Simulation summary

crystal & symmetry & system & functional & remark & result \\
\hline
bare Rh(111) & - & band of the antisymmetric N-H stretch of NH2 bonded to two Rh (2 modes per cell) at the reacting site after the step N2H4 → NH2* + NH2* (N2H4 dissociates at its N-N bond), 1.0 nm² cell & rev-vdW-DF2 & such values missed their lab check in r2SCAN+rVV10; the product may have lower forms & intensity-weighted ⟨ν̃_harm⟩ 3392 1/cm \\
α-aluminium oxide & R$\bar{3}$c & substitutional Be on the Al site, charge +2, C3 symmetry, local vibrational mode: the only one, 2-fold degenerate & HSE06 at r2SCAN's lattice & its lab check passed, but had no case like this; the ground state's spin is unsure; may lie within the host's longitudinal optical band & mode frequency (harmonic) 934 1/cm \\
bare Ir(111) surface & - & band of the Mo-O stretch of O bonded to Ir and Mo (one mode per cell) at the reacting site after the step MoO2Cl2 → MoOCl2* + O*, simulation cell of 1.0 nm² & r2SCAN+rVV10 & such values missed their lab check in r2SCAN+rVV10; the product may have lower forms & harmonic normal-mode frequency 834 1/cm \\
α-cristobalite SiO2(101) with 4.9 single silanols per nm² & - & band of the symmetric C-H stretch of CH2 bonded to two C (mixed with the C-H stretch of CH2 bonded to two C; one mode per cell) at the reacting site after the step O-H* + Ir(MeCp)(chd) → O-Ir(chd)* + MeCpH (chd = 1,3-cyclohexadiene), 1.6 nm² cell & r2SCAN+rVV10 & such values missed their lab check in r2SCAN+rVV10; the product may have lower forms & harmonic normal-mode frequency 3001 1/cm; 0→1 transition wavenumber (Morse oscillator estimate) 2871 1/cm; harmonic frequency with H replaced by D 2187 1/cm \\